Computed values

Formula	Symmetry	Method	Volume per atom [Å^3/atom]
cubic V₃Ni intermetallic	Pm3̄n	DFT-LDA	11.9
orthorhombic calcium titanium nitride CaTi₂N₃	Immm	TM	11.9